formula & symmetry & system & measured & theory & calculated electronic band gap [eV] \\
\hline
OsRuP4 & P21/c & - & - & PBEsol & 0.66 \\
CoNiIn2 & P4/mmm & - & - & PBEsol & 0.00 \\
GaSbSTe2 & Imm2 & - & - & PBEsol & 0.00 \\
YFePt4 & P-6m2 & - & - & LDA & 0.00 \\
InGaO3 & R32 & - & InGaO3 (β-Ga2O3 type, C2/m): band gap 3.3 eV (approximate) & GW (G₀W₀@PBE) & 3.01 \\
dhcp Co & P63/mmc & (0001) surface, 9.9 Å film & bulk Co (A1, Fm-3m): band gap 0 eV (metallic, no gap) & r2SCAN & 0.00 \\
PbFCl-type lanthanum oxychloride & - & - & - & PBE & 4.07 \\
ferroelectric lithium tantalate & - & (11-20) surface plane, slab thickness = 5.1 Å & bulk LiTaO3 (R3c): band gap 4.7 eV & PBE0@PBE & 6.40 \\
YScIn2N4 & P2/m & - & - & r2SCAN & 2.35 \\
Pb3SSeTe & P3m1 & (11-20) surface plane, slab thickness = 6.5 Å & - & PBEsol & 0.52 \\
Sb4Se3Te3 & C2/m & - & Sb2Se1.5Te1.5 (alloy): optical gap 0.09 eV (optical properties) & HSE03 & 0.41 \\
ordered Zn2Sn0.5Si0.5O4 & F-43m & - & - & HSE06 & 3.23 \\